Calculated properties

* V_O–H complex near the a-ZrO2/a-Al2O3 interface, at a depth of 5.4 Å in amorphous ZrO2 from interface 1: HISS (remark: one site in one model; a metastable level in HSE06; the passivant doesn't stay bonded at the defect; the same calculation in HSE06 missed its lab check) thermodynamic transition level ε(+2/+1) relative to the valence band maximum of amorphous ZrO2 2.72 eV